Calculated properties

Pca2_1 ZrO2 (101) slab in vacuum (8 cation layers), polar axis along c, 1 H2O adsorbed on each surface per 37 Å² cell | r2SCAN+rVV10 (remark: not checked against measurements; it may have no barrier to the lower form; only metastable) | spacing between cation layers 1 and 2 (counted from the polarization's positive face) 1.540 Å | spacing between cation layers 2 and 3 (counted from the polarization's positive face) 1.922 Å | spacing between cation layers 3 and 4 (counted from the polarization's positive face) 1.812 Å | spacing between cation layers 4 and 5 (counted from the polarization's positive face) 1.864 Å | spacing between cation layers 5 and 6 (counted from the polarization's positive face) 1.828 Å | spacing between cation layers 6 and 7 (counted from the polarization's positive face) 1.953 Å
Pca2_1 HfO2 (011) slab in vacuum (6 cation layers), polar axis along c, 3 H2O adsorbed on each surface and 1 H⁺ transferred from the positive to the negative surface per 37 Å² cell | r2SCAN+rVV10 (remark: not checked against measurements) | spacing between cation layers 1 and 2 (counted from the polarization's positive face) 1.667 Å | spacing between cation layers 2 and 3 (counted from the polarization's positive face) 1.832 Å | spacing between cation layers 3 and 4 (counted from the polarization's positive face) 1.757 Å | spacing between cation layers 4 and 5 (counted from the polarization's positive face) 1.806 Å | spacing between cation layers 5 and 6 (counted from the polarization's positive face) 1.698 Å
unsupported (-101) nanosheet comprising 8 cationic layers of m-Hf0.5Zr0.5O2 (P21/c), alternating Hf/Zr planes, under +1.5% in-plane biaxial strain, no adsorbates | r2SCAN+rVV10 (remark: not checked against measurements) | spacing between cation layers 1 and 2 (counted from the surface, mean of both faces) 1.702 Å | spacing between cation layers 2 and 3 (counted from the surface, mean of both faces) 1.816 Å | spacing between cation layers 3 and 4 (counted from the surface, mean of both faces) 1.977 Å | spacing between cation layers 4 and 5 (counted from the surface, mean of both faces) 1.852 Å